Calculated properties

| compound | case | method | remark | binding energy of occupied level 14 (counted from the highest, with levels of like energy grouped) [eV] | binding energy of occupied level 15 (counted from the highest, with levels of like energy grouped) [eV] | binding energy of occupied level 16 (counted from the highest, with levels of like energy grouped) [eV] |
|---|---|---|---|---|---|---|
| gaseous GaCl2(OSiH3) | name: dichloro(siloxo)gallium | G0W0@ωB97X-D3(BJ)//ωB97X-D3(BJ) | not checked against measurements | 28.2 | 28.3 | 30.8 |